DFT results

## KGaGeSeS3 (P1, triclinic)
PBEsol+D3(BJ) results
harmonic average of the effective mass of holes over crystal directions: 1.861 mₑ
energy relative to the composition-weighted average of KGaGeS4 and KGaGeSe4 in their I-4 forms: 1.478 meV atom⁻¹

## potassium beryllium arsenide (KBeAs) (P-6m2, hexagonal)
HSE06 hybrid DFT results
Debye temperature from elastic wave velocities: 379.9 K

## ScAlN2 (R3m)
GGA-PBEsol results
lattice constant a: 3.250 angstrom
lattice constant c: 16.20 angstrom
crystallographic density Dx: 3.359 g/cm^3
mean NN distance: 1.948 angstrom
d_min(N–first shell): 1.894 angstrom
longest N bond length in the first coordination shell: 2.126 angstrom

## 8H-ZnS (P63mc), at 12 GPa
DD-RSH-CAM results
calculated min. direct gap: 4.695 eV
measured: ZnS (8H, P63mc) at ambient pressure: band gap 3.83 eV